DFT results

B at the Σ5 (210)[001] symmetric tilt grain boundary of Cu (fcc), interstitial, 7.0 solute atoms/nm²
functional: r2SCAN
shortest B-Cu distance: 2.12 Å
Bader charge of the B solute: -0.37 e
expansion normal to the boundary, relative to the clean one: 0.29 Å